{"formula": "pristine Cu(111)", "case": "bis(ethylcyclopentadienyl)ruthenium adsorbed on a full inhibitor layer of diethyl sulfide (bound by Et2S → C4H9S* + ½ H2; 2.7 per nm²), cell footprint 1.48 nm²", "xc": "transition-state theory on rev-vdW-DF2//r2SCAN+rVV10", "remark": "not checked against measurements; with estimated vibrations", "150 °C rate constant for desorption as the intact molecule, as log10(k/s⁻¹)": 12.5}
{"formula": "methyl-terminated amorphous SiO2 with residual OH (2.8 Si-CH3 and 1.4 OH per nm²), a model of SiOCH", "case": "tricarbonyl(trimethylenemethane)ruthenium adsorbed on a full inhibitor layer of benzoic acid (bound by PhCOOH + OH* → C7H5O2* + H2O; 0.7 per nm²), cell footprint 1.45 nm²", "xc": "transition-state theory on rev-vdW-DF2//r2SCAN+rVV10", "remark": "not checked against measurements; one patch of a glass that a learned potential made; the slab may have a lower form; with estimated vibrations", "150 °C rate constant for desorption as the intact molecule, as log10(k/s⁻¹)": 12.4}
{"formula": "pristine Mo(110)", "case": "Mo(CO)6 adsorbed on a full inhibitor layer of pivalic acid (bound by tBuCOOH → C5H9O* + O* + ½ H2; 2.6 per nm²), cell footprint 1.54 nm²", "xc": "transition-state theory on r2SCAN+rVV10", "remark": "not checked against measurements; with estimated vibrations", "150 °C rate constant for desorption as the intact molecule, as log10(k/s⁻¹)": 12.3}
{"formula": "a-InGaZnO4 (6.9 OH/nm²)", "case": "tricarbonyl(trimethylenemethane)ruthenium adsorbed on a full inhibitor layer of butanethiol (bound by BuSH + OH* → C4H9S* + H2O; 5.2 per nm²), cell footprint 1.16 nm²", "xc": "transition-state theory on HSE06-D3(BJ)//r2SCAN+rVV10", "remark": "not checked against measurements; one patch of a glass that a learned potential made; the slab has a lower form; with estimated vibrations", "150 °C rate constant for desorption as the intact molecule, as log10(k/s⁻¹)": 12.6}
{"formula": "pristine W(110)", "case": "tetrakis(dimethylamido)hafnium adsorbed on a full inhibitor layer of butylphosphonic acid (bound by BuPO3H2 → PC4H10O3* + ½ H2; 5.4 per nm²), cell footprint 1.48 nm²", "xc": "transition-state theory on rev-vdW-DF2//r2SCAN+rVV10", "remark": "not checked against measurements; with estimated vibrations", "150 °C rate constant for desorption as the intact molecule, as log10(k/s⁻¹)": 12.8}
{"formula": "amorphous HfO2 with 6.7 OH per nm²", "case": "full inhibitor layer of diethyl sulfide (bound by Et2S → Et2S*), 1.19 nm² cell, 2.5 molecules per nm²", "xc": "transition-state theory on ωB97M-V//r2SCAN+rVV10", "remark": "r2SCAN+rVV10 missed its lab check on layers' densities and losses; one patch of a glass that a learned potential made; this layer may not form", "150 °C rate constant for desorption as the intact molecule, as log10(k/s⁻¹)": 8.2, "250 °C rate constant for desorption as the intact molecule, as log10(k/s⁻¹)": 9.9, "350 °C rate constant for desorption as the intact molecule, as log10(k/s⁻¹)": 11.0, "450 °C rate constant for desorption as the intact molecule, as log10(k/s⁻¹)": 11.8}
{"formula": "bare Ru(0001)", "case": "H2 adsorbed on a full inhibitor layer of 3-hexyne (bound by hexyne → C6H9* + ½ H2; 3.2 per nm²), 1.57 nm² cell", "xc": "transition-state theory on optB88-vdW//r2SCAN+rVV10", "remark": "r2SCAN+rVV10 missed its lab check on layers' densities and losses", "150 °C rate constant for desorption as the intact molecule, as log10(k/s⁻¹)": 11.7, "250 °C rate constant for desorption as the intact molecule, as log10(k/s⁻¹)": 11.7, "350 °C rate constant for desorption as the intact molecule, as log10(k/s⁻¹)": 11.7, "450 °C rate constant for desorption as the intact molecule, as log10(k/s⁻¹)": 11.7}
{"formula": "β-Si3N4(0001) terminated with 6.0 Cl/nm² and 6.0 NH/nm²", "case": "butanethiol adsorbed, cell footprint 1.50 nm²", "xc": "transition-state theory on optB88-vdW//r2SCAN+rVV10", "remark": "not checked against measurements", "150 °C rate constant for desorption as the intact molecule, as log10(k/s⁻¹)": 11.9, "250 °C rate constant for desorption as the intact molecule, as log10(k/s⁻¹)": 12.8}
{"formula": "Si(100) (2×1) reconstructed surface with every dimer atom capped by one H", "case": "tricarbonyl(trimethylenemethane)ruthenium adsorbed on a full inhibitor layer of butylphosphonic acid (bound by BuPO3H2 + H* → PC4H10O3* + H2; 5.1 per nm²), less one molecule per cell,, cell footprint 1.18 nm²", "xc": "transition-state theory on HSE06-D3(BJ)//r2SCAN+rVV10", "remark": "not checked against measurements; with estimated vibrations", "150 °C rate constant for desorption as the intact molecule, as log10(k/s⁻¹)": 12.4}
{"formula": "Cu2O(100) with a bridging OH density of 5.6 nm⁻², as a model of the native oxide on Cu", "case": "H2 adsorbed on a full inhibitor layer of 3-hexyne (bound by hexyne + H* → C6H11*; 2.8 per nm²), cell footprint 1.43 nm²", "xc": "transition-state theory on optB88-vdW//r2SCAN+rVV10", "remark": "r2SCAN+rVV10 missed its lab check on layers' densities and losses", "350 °C rate constant for desorption as the intact molecule, as log10(k/s⁻¹)": 13.0, "450 °C rate constant for desorption as the intact molecule, as log10(k/s⁻¹)": 13.0}
{"formula": "a-Al2O3 (7.2 OH/nm²)", "case": "bis(tert-butylimido)bis(dimethylamido)molybdenum adsorbed on a full inhibitor layer of aniline (bound by aniline + OH* → C6H6N* + H2O; 4.5 per nm²), cell footprint 1.11 nm²", "xc": "transition-state theory on optB88-vdW//r2SCAN+rVV10", "remark": "not checked against measurements; crowded by its periodic images; one patch of a glass that a learned potential made; the slab has a lower form; with estimated vibrations", "150 °C rate constant for desorption as the intact molecule, as log10(k/s⁻¹)": 7.9, "250 °C rate constant for desorption as the intact molecule, as log10(k/s⁻¹)": 10.2, "350 °C rate constant for desorption as the intact molecule, as log10(k/s⁻¹)": 11.7}
{"formula": "clean C54-TiSi2(001) surface", "case": "HfCl4 adsorbed on a full inhibitor layer of 3-hexyne (bound by hexyne → C6H9* + H*; 2.6 per nm²), cell footprint 1.57 nm²", "xc": "transition-state theory on optB88-vdW//r2SCAN+rVV10", "remark": "not checked against measurements; the slab has a lower form; with estimated vibrations", "150 °C rate constant for desorption as the intact molecule, as log10(k/s⁻¹)": 11.2, "250 °C rate constant for desorption as the intact molecule, as log10(k/s⁻¹)": 12.3, "350 °C rate constant for desorption as the intact molecule, as log10(k/s⁻¹)": 12.9}
{"formula": "amorphous TiO2 with 4.1 OH per nm²", "case": "H2 adsorbed on a full inhibitor layer of (dimethylamino)trimethylsilane (bound by SiMe3(NMe2) + H* → SiC3H9* + C2H7N; 3.4 per nm²), 1.46 nm² cell", "xc": "transition-state theory on ωB97M-V//r2SCAN+rVV10", "remark": "r2SCAN+rVV10 missed its lab check on layers' densities and losses; one patch of a glass that a learned potential made", "150 °C rate constant for desorption as the intact molecule, as log10(k/s⁻¹)": 12.9, "350 °C rate constant for desorption as the intact molecule, as log10(k/s⁻¹)": 13.1, "450 °C rate constant for desorption as the intact molecule, as log10(k/s⁻¹)": 13.1}
{"formula": "hydroxylated monoclinic ZrO2(-111), with 4.5 bridging OH per nm²", "case": "H2 adsorbed on a full inhibitor layer of (dimethylamino)trimethylsilane (bound by SiMe3(NMe2) + H* → SiC3H9* + C2H7N; 3.0 per nm²), 1.33 nm² cell", "xc": "transition-state theory on HSE06-D3(BJ)//r2SCAN+rVV10", "remark": "r2SCAN+rVV10 missed its lab check on layers' densities and losses", "150 °C rate constant for desorption as the intact molecule, as log10(k/s⁻¹)": 11.3, "250 °C rate constant for desorption as the intact molecule, as log10(k/s⁻¹)": 11.2, "350 °C rate constant for desorption as the intact molecule, as log10(k/s⁻¹)": 11.2, "450 °C rate constant for desorption as the intact molecule, as log10(k/s⁻¹)": 11.1}
{"formula": "bare Co(0001)", "case": "tetrakis(dimethylamido)hafnium adsorbed on a full inhibitor layer of butanethiol (bound by BuSH → C4H9S* + ½ H2; 6.1 per nm²), 1.47 nm² cell", "xc": "transition-state theory on optB88-vdW//r2SCAN+rVV10", "remark": "not checked against measurements; with estimated vibrations", "150 °C rate constant for desorption as the intact molecule, as log10(k/s⁻¹)": 12.2}
{"formula": "clean TiN(100)", "case": "HfCl4 adsorbed on a full inhibitor layer of butanal (bound by butanal → C4H7O* + ½ H2; 5.6 per nm²), less one molecule per cell,, cell footprint 1.78 nm²", "xc": "transition-state theory on optB88-vdW//r2SCAN+rVV10", "remark": "not checked against measurements; it binds more strongly between the inhibitors; with estimated vibrations", "150 °C rate constant for desorption as the intact molecule, as log10(k/s⁻¹)": 11.9, "250 °C rate constant for desorption as the intact molecule, as log10(k/s⁻¹)": 12.8}